[HSE06 on r²SCAN geometries] reduced-density amorphous InGaZnO4 (ρ = 5.53 g cm⁻³), In atom (neighbours O at 2.07, 2.12, 2.16, 2.51 and 2.55 Å; nearest metal In at 3.14 Å; 2.01 Å from the defect) with the most spin in its sphere at an O vacancy (charge +1; the missing O was bonded to 3 In; nearest metals In at 1.9 Å, In at 2.0 Å, In at 2.6 Å, Ga at 2.9 Å and In at 3.1 Å) (remark: a learned potential made the glass; this form is never the stable one in HSE06): net s spin on the atom (in its PAW sphere) = 0.090 electrons, net p spin on the atom (in its PAW sphere) = 0.066 electrons, net d spin on the atom (in its PAW sphere) = 0.006 electrons